Computed values

With r²SCAN+U, we obtain for monoclinic potassium thallium plutonium bromide (KTlPu₂Br₈) (space group No. 10) a formation energy from the elements of -1.80 eV/atom.
Calculations on hexagonal scandium rhodium germanide (ScRhGe) (space group No. 189) with r²SCAN yield a formation energy from the elements of -1.06 eV/atom.
With r²SCAN, we obtain for BaCdGaF7 (space group C2/c) a formation energy from the elements of -3.22 eV/atom.
With r²SCAN, we obtain for Pd4Cu2Zn3 (space group P-3m1) a formation energy from the elements of -0.38 eV/atom.
Calculations on rhombohedral Ba-Ni-Ir compound BaNiIr₂ (space group No. 166) with r²SCAN yield a formation energy from the elements of -0.17 eV/atom.
Calculations on tetragonal Sr-Zn-Sn compound Sr₂Zn₅Sn₃ (space group No. 99) with r²SCAN yield a formation energy from the elements of -0.37 eV/atom.
Calculations on rhombohedral lithium barium arsenide (Li₄BaAs₂) (space group No. 166) with r²SCAN yield a formation energy from the elements of -0.99 eV/atom.
Calculations on monoclinic BaEr₂Si₃O₁₀ (space group No. 11) with r²SCAN yield a formation energy from the elements of -3.47 eV/atom.
Calculations on monoclinic lithium silver gallium fluoride (LiAg₂GaF₆) (space group No. 14) with r²SCAN yield a formation energy from the elements of -2.31 eV/atom.
Calculations on SrCeCuSeS2 (space group Cmcm) with r²SCAN yield a formation energy from the elements of -1.88 eV/atom.
Calculations on triclinic Au-Al-Sn compound Au₇Al₂Sn₂ (space group No. 2) with r²SCAN yield a formation energy from the elements of -0.17 eV/atom.
With r²SCAN, we obtain for tetragonal Ni-Pd-Al compound Ni₆PdAl (space group No. 123) a formation energy from the elements of -0.17 eV/atom.
Calculations on orthorhombic thallium lanthanum cadmium selenide (TlLaCdSe₃) (space group No. 63) with r²SCAN+rVV10 yield a formation energy from the elements of -1.30 eV/atom.
Calculations on monoclinic B₄O₅F₂ (space group No. 12) with r²SCAN+rVV10 yield a formation energy from the elements of -2.62 eV/atom.
Calculations on ThCr2Si2-type SrPd₂Sb₂ with r²SCAN yield a formation energy from the elements of -0.82 eV/atom.
With r²SCAN, we obtain for monoclinic Y-Pd-Ag compound Y₂PdAg₆ (space group No. 12) a formation energy from the elements of -0.28 eV/atom.
Calculations on monoclinic sodium chromium neptunium oxide (NaCrNpO₆) (space group No. 15) with r²SCAN yield a formation energy from the elements of -2.35 eV/atom.
Calculations on Rb3InBr6 (space group P21/c) with r²SCAN+rVV10 yield a formation energy from the elements of -1.62 eV/atom.
Calculations on Ba3SrAu2 (space group C2/m) with r²SCAN+rVV10 yield a formation energy from the elements of -0.51 eV/atom.
Calculations on monoclinic La-Cu-Zn compound La₂Cu₇Zn₃ (space group No. 10) with r²SCAN yield a formation energy from the elements of -0.22 eV/atom.
With r²SCAN, we obtain for monoclinic Sr-Ir-Ga compound SrIrGa (space group No. 12) a formation energy from the elements of -0.56 eV/atom.
Calculations on skutterudite SrPt₄Ge₁₂ with r²SCAN yield a formation energy from the elements of -0.35 eV/atom.
Calculations on K2HfTeSe2 (space group Cmcm) with r²SCAN+rVV10 yield a formation energy from the elements of -1.44 eV/atom.
Calculations on Ca8Ga2Si (space group C2/m) with r²SCAN yield a formation energy from the elements of -0.34 eV/atom.